Computed values

Na2NiAs2 (Cmcm) was studied in MACE-MPA-0 (machine-learned potential), where its atomic volume equals 22 Å3/atom.
An ultrathin sheet of ZrMoSe2Te2 (same cell size and shape as ZrVSe2Te2) was studied in PBE, where its density of states N(E) averaged over approximately E_F ± 0.2 eV equals 0.720 states/eV per atom.